DFT results

At the GLLB-SC level, NaAgI6 (P-1) (+0.75% biaxial strain in the (001) plane) shows a calculated band gap of 0.80 eV. At the HSE06 hybrid DFT level, tetragonal RuTiSr₂O₆ (I4/mmm) shows a calculated band gap of 0.00 eV. According to DFT (PBEsol), ε-Cu3Sn (Pmmn) (+1.5% shear strain between [010] and [100]) has an electronic DOS in a window of about ±0.2 eV centered on the Fermi energy of 0.267 states/eV per atom, an E_strained − E_unstrained of 0.662 meV per atom and a τ of 0.980 GPa. At the MACE-MPA-0 (machine-learned potential) level, trigonal Al₃PtNi₂ (P3m1) shows a V/N of 13.7 A^3/atom. According to HISS, trigonal PuCs₂Cl₆ (P3̄m1) has a maximum atom-resolved spin moment of 3.934 Bohr magnetons. According to revTPSS, trigonal PtSnZrS₆ (P3m1) (+1% biaxial strain in (0001), no Poisson relaxation) has a me* of 0.60 m_e. According to EAM (force field), Ti2TaAl (P4/mmm) (remark: doubtful: it relaxed to a cell whose proportions differ from the given one's by over 8%; without LO-TO splitting) has a highest phonon wavenumber at q = 0 (without LO–TO splitting) of 261 cm-1. At the HSE06 hybrid DFT level, cubic Hg₃BeS₄ (P4̄3m) (external pressure of 2 GPa) shows a calculated smallest direct gap of 1.615 eV, a harmonic mean of the directional hole effective masses of 0.835 m_e and a median optical transition energy of 6.216 eV.